Task: estimate the r²SCAN result for Y-doped tetragonal (P42/nmc) HfO₂ with Y on 6.25% of cation sites and compensating vacancies on 1.56% of O sites (epitaxial constraint: polar phase (001), biaxial strain 0%, orientation of lowest energy for this phase, 1 SQS, Hf₃₀Y₂O₆₃) (remark: not checked against measurements; the tetragonal cell is distorted, and is tetragonal only on average).
Answer: b_pc (a_pc ≤ b_pc ≤ c_pc) 5.101 Å